First-principles data

r2SCAN and r2SCAN+rVV10 gives Al₂Si₄O₁₂ [P1̄, triclinic] an ε(0) of 4.7.
DFT (r2SCAN) predicts that SnNa₂TeO₆ [P3̄1c, trigonal] has an ε(0) of 8.1.
DFT (r2SCAN) predicts that AgBa₃SbO₆ [R3̄c, rhombohedral] has an ε(0) of 15.1.
DFT (r2SCAN) gives NaZn(CO₃)(OH) [Pc, monoclinic] an ε(0) of 7.6.
DFT (r2SCAN) predicts that tripotassium vanadate (K₃VO₄) [I4̄2m, tetragonal] has an ε(0) of 5.9.
r2SCAN+U and HSE06 predicts that Ag3Ni2F7 [I4/mmm] has an ε(0) of 18.1.
PBEsol+U predicts that IrHf₃Sr₄O₁₂ [P1̄, triclinic] has an ε(0) of 28.7.
DFT (r2SCAN) gives RhGaZn₃O₆ [R3m, rhombohedral] an ε(0) of 10.0.
DFT (r2SCAN) gives parawollastonite (CaSiO3) [P21/c] an ε(0) of 7.0. Experiment gives CaSiO3 (wollastonite, P-1) a static permittivity of 6 (at 10 kHz).
DFT (r2SCAN) gives Sr₂Sc₂B₄O₁₁ [P1̄, triclinic] an ε(0) of 11.4.
r2SCAN and r2SCAN+rVV10 predicts that C₃H₉Cl₃GaOP [Cc, monoclinic] has an ε(0) of 3.7.
r2SCAN and r2SCAN+rVV10 predicts that tungsten diselenide (WSe₂) [P6̄m2, hexagonal] has an ε(0) of 11.7. As measured, WSe2 (P63/mmc) has a static permittivity of 16 (in the basal plane).
DFT (r2SCAN) predicts that SnAg₂BaS₄ [I222, orthorhombic] has an ε(0) of 12.0.
DFT (r2SCAN) predicts that PdSe₂O₆ [P2₁/c, monoclinic] has an ε(0) of 9.0.
DFT (r2SCAN) gives BaTiTeO6 [P312] an ε(0) of 12.8.
r2SCAN and r2SCAN+rVV10 gives Bi3InS6 [Cmc21] an ε(0) of 88.8.